When Sr2Au3AlSi4 in P-4m2 is calculated with SevenNet-l3i5 (machine-learned potential), the modulus of rigidity (Hill average) is 21.80 GPa, the VRH Young's modulus is 60.32 GPa, the C11 is 109.6 GPa, the C12 is 64.78 GPa, the C13 is 77.00 GPa and the C33 is 124.5 GPa.